| crystal | symmetry | theory | result |
|---|---|---|---|
| C2 Hf4 In1 Si1 | P-6m2 | DFT (r2SCAN) | centroid of the occupied Si 3p PDOS (E_F = 0) -2.98 eV; number of 2p electrons per carbon atom in filled states 3.3; centroid of the occupied C 2p PDOS (E_F = 0) -3.68 eV |
| Ba1 La1 Se2 | P63/mmc | r2SCAN+rVV10 | centroid of the occupied Se 4p PDOS (E_F = 0) -4.05 eV |
| Y6CAs2 | P21/c | DFT (r2SCAN) | centroid of the occupied As 4p PDOS (E_F = 0) -3.43 eV |
| Cu3 Ge1 S4 | Pmn21 | DFT (r2SCAN) | centroid of the occupied S 3p PDOS (E_F = 0) -3.94 eV |